Calculated properties

formula & case & functional & remark & result \\
\hline
substrate-free HfO$_2$ film with a thickness of 6 cation layers, cut parallel to the (001) plane of the polar Pca21 crystal & polar axis c, with 3 H2O taken up on each face per 26 Å² cell, faces named by its polarization as cut & one-shot HSE06 on r2SCAN+rVV10 orbitals and geometries & not checked against measurements; the film left that phase as it relaxed, and what it became depends on the search & surface excess energy per unit area relative to the parent crystal and gaseous H$_2$O at 0 K, averaged over both sides -0.254 J/m^2; energy with respect to the bulk monoclinic (P21/c) phase and isolated H$_2$O at 0 K 2.7 meV per cation \\
substrate-free ZrO$_2$ film with a thickness of 6 cation layers, cut parallel to the (001) plane of the polar Pca21 crystal & polar axis c, with 2 × (F⁻ added on the positive face and O replaced by F on the negative face) per 27 Å² cell, faces named by its polarization as cut & r2SCAN on r2SCAN+rVV10 geometries & not checked against measurements; the film left that phase as it relaxed, and what it became depends on the search & surface excess energy per unit area, averaged over the top and bottom surfaces and referenced to the crystal and free HF and H$_2$O at 0 K -0.273 J/m^2; E − E$_{ref}$ (ref.: bulk monoclinic P21/c with isolated HF and H$_2$O at 0 K) -26.0 meV per cation; vacuum level of the positively polarized surface relative to the negatively polarized surface 0.00 eV \\
substrate-free Hf$_{0.5}$Zr$_{0.5}$O$_2$ film with a thickness of 8 cation layers, cut parallel to the (011) plane of the polar Pca21 crystal & polar axis c, Hf and Zr in alternate planes, bare, faces named by its polarization as cut & r2SCAN on r2SCAN+rVV10 geometries & not checked against measurements; the film left that phase as it relaxed, and what it became depends on the search & surface excess energy per unit area relative to the parent crystal, averaged over both sides 1.400 J/m^2; ΔE vs. bulk monoclinic (P21/c) 463.9 meV per cation; vacuum level of the positively polarized surface relative to the negatively polarized surface 0.00 eV \\